rigid-ion Morse (force field) predicts that magnesium orthogermanate (Mg₂GeO₄) [Imma, No. 74] (+1% uniaxial strain along [001]) has a min. optical phonon freq. at Γ (imag. as negative) of 148.8 cm-1. DFT-HSE06 predicts that VPt [P4/mmm] (-1% biaxial strain in the (001) plane) has a min. optical phonon freq. at Γ (imag. as negative) of 176.8 cm-1. DFT-HSE06 gives Rh₂LaB₂C [I4/mmm, No. 139] a min. optical phonon freq. at Γ (imag. as negative) of 109.9 cm-1. DFT-r2SCAN gives Be₄SO₃ [Amm2, No. 38] (-2% biaxial strain in the (001) plane) a min. optical phonon freq. at Γ (imag. as negative) of 142.6 cm-1, an average ε∞ of 3.694 and a directionally averaged long-wavelength refractive index of 1.922. DFT-r2SCAN gives Al₂GaBP₄ [R3m, No. 160] (+2.4% biaxial strain in the (0001) plane) a min. optical phonon freq. at Γ (imag. as negative) of 80.97 cm-1. DFT-PBEsol predicts that AgCu7 [Fm-3m] has a min. optical phonon freq. at Γ (imag. as negative) of 94.08 cm-1, an electron-phonon coupling constant λ of 0.137 and an electronic MFP λe (T = 300 K) of 34.97 nm. DFT-r2SCAN predicts that ordered AgInSe₀.₅S₁.₅ [C2, No. 5] (+1% biaxial strain in the (001) plane) has a min. optical phonon freq. at Γ (imag. as negative) of 28.81 cm-1. DFT-r2SCAN gives Mg₄BeS₅ [I-4m2, No. 119] a min. optical phonon freq. at Γ (imag. as negative) of 78.69 cm-1, an average ε∞ of 3.979, a directionally averaged long-wavelength refractive index of 1.995 and a signed birefringence (nε − nω) of -0.012. HSE06+D3(BJ) gives PtTiS₂Se₂ [P-3m1, No. 164] (at 1.5 GPa) a min. optical phonon freq. at Γ (imag. as negative) of 50.21 cm-1. DFT (LDA) gives GaPdHfLi [F-43m, No. 216] a min. optical phonon freq. at Γ (imag. as negative) of 164.9 cm-1. DFT-PBEsol gives CdK₂Rb₂P₂ [R-3m, No. 166] a min. optical phonon freq. at Γ (imag. as negative) of 43.43 cm-1. DFT-HSE06 gives SnZn₂Sc₂ [Cmmm, No. 65] a min. optical phonon freq. at Γ (imag. as negative) of 79.33 cm-1.